MgTaNbO₆ (magnesium tantalum niobium oxide) (P4₂nm, #102), +2.25% biaxial strain in the (001) plane, other dimensions held by mBJ => calculated lowest direct band-gap energy E_dir 3.293 eV
ordered AlP₀.₆As₀.₄ (R3m, #160), -1% uniaxial strain along [0001] by HSEsol => calculated lowest direct band-gap energy E_dir 2.837 eV
In₆P₅As (C222, #21), -2.4% biaxial strain in the (001) plane by HSE06@PBE => calculated lowest direct band-gap energy E_dir 0.912 eV
Pb₂TiSnO₆ (lead titanium tin oxide) (I4mm, #107) by PBEsol => calculated lowest direct band-gap energy E_dir 2.608 eV
Li₇TaO₆ (lithium tantalum oxide) (R3, #146), +0.75% uniaxial strain along [1-100] by PBE => calculated lowest direct band-gap energy E_dir 4.672 eV
InGa2AlAs4 (P-4m2), -3.6% uniaxial strain along [100], other dimensions held by PBEsol => calculated lowest direct band-gap energy E_dir 0.363 eV
HfSnTe₄ (hafnium tin telluride) (I4̄, #82), +2.4% biaxial strain in the (001) plane, other dimensions held by SCAN => calculated lowest direct band-gap energy E_dir 0.741 eV
cubic BaZrO₃ (Pm3̄m, #221) by AM05 => calculated lowest direct band-gap energy E_dir 3.347 eV; vs observed: smallest direct gap = 5.3 eV (cubic perovskite, Gamma-Gamma)
PbHfS₃ (lead hafnium sulfide) (Pnma, #62) by HSE06@PBE => calculated lowest direct band-gap energy E_dir 2.410 eV
YAlO₃ (yttrium aluminum oxide) (R3̄c, #167), +1.5% uniaxial strain along [0001] by HSE06@PBE => calculated lowest direct band-gap energy E_dir 7.109 eV
ordered NaTa₀.₅Nb₀.₅O₃ (Pmm2, #25) by HSE06@PBE => calculated lowest direct band-gap energy E_dir 4.107 eV
Al₃As₂Sb (P3m1, #156) by PBE0 => calculated lowest direct band-gap energy E_dir 1.986 eV